First-principles data

## CoNi$_{3}$Si$_{8}$ (space group Cmmm), +6.75% shear deformation between [100] and [001]
PBEsol results
average nearest-neighbor distance: 2.302 Å
shortest Si–neighbor distance in the first coordination shell: 2.288 Å
longest Si–neighbour distance in the first coordination sphere: 2.746 Å

## cubic cadmium fluoride, in the unit cell of CaF$_{2}$
PBEsol results
average nearest-neighbor distance: 2.350 Å
average Cd-site bond length (8 nearest neighbors): 2.350 Å

## Cu3NbS4 (space group P-43m), on the lattice of Cu3VS4
PBEsol results
average nearest-neighbor distance: 2.304 Å
average Nb-site bond length (4 nearest neighbors): 2.307 Å

## Co$_{2}$Pd$_{2}$Mn (space group R3m), +2.4% biaxial strain in (0001), no Poisson relaxation
PBEsol results
average nearest-neighbor distance: 2.527 Å
shortest Co–neighbor distance in the first coordination shell: 2.420 Å
longest Co–neighbour distance in the first coordination sphere: 2.732 Å

## MgSiSb2 (space group P4/mmm)
PBEsol results
remark: doubtful
average nearest-neighbor distance: 3.038 Å
a: 3.636 Å
lattice parameter c: 6.665 Å

## Ge$_{3}$Si (space group P$\bar{4}$m2), uniaxial strain ∥ [001]: +2%, transverse dimensions constant
PBE results
average nearest-neighbor distance: 2.462 Å
shortest Si–neighbor distance in the first coordination shell: 2.451 Å
longest Si–neighbour distance in the first coordination sphere: 2.451 Å

## WMo (space group Pmm2), uniaxial strain ∥ [010]: +2.4%, transverse dimensions constant
PBEsol results
average nearest-neighbor distance: 2.720 Å
shortest W–neighbor distance in the first coordination shell: 2.719 Å
longest W–neighbour distance in the first coordination sphere: 2.768 Å

## PbSiGe$_{2}$ (space group P3m1), +1.5% biaxial strain in (0001), no Poisson relaxation
PBE results
average nearest-neighbor distance: 2.538 Å
shortest Pb–neighbor distance in the first coordination shell: 2.707 Å
longest Pb–neighbour distance in the first coordination sphere: 2.801 Å

## PdS2 (space group Pbca), -1% uniaxial strain along [001]
PBE+D3(BJ) results
remark: doubtful: the k-mesh, or the interpolation on it, may be too coarse
average nearest-neighbor distance: 2.170 Å
shortest S–neighbor distance in the first coordination shell: 2.084 Å
average lateral strain: 0.152 %

## Mg$_{2}$Zn$_{3}$O$_{5}$ (space group R3m), -3% biaxial strain in (10$\bar{1}$0), no Poisson relaxation
PBEsol results
average nearest-neighbor distance: 1.931 Å
shortest O–neighbor distance in the first coordination shell: 1.924 Å
longest O–neighbour distance in the first coordination sphere: 1.947 Å

## Cd$_{3}$F$_{2}$Br$_{2}$Cl$_{2}$ (space group Fmmm), uniaxial strain ∥ [001]: +1%, transverse dimensions constant
PBE results
average nearest-neighbor distance: 2.410 Å
shortest F–neighbor distance in the first coordination shell: 2.155 Å
longest F–neighbour distance in the first coordination sphere: 2.155 Å

## TiVGe$_{4}$ (space group F222), -2.4% biaxial strain in (001), no Poisson relaxation
PBEsol results
average nearest-neighbor distance: 2.565 Å
shortest V–neighbor distance in the first coordination shell: 2.568 Å
longest V–neighbour distance in the first coordination sphere: 2.759 Å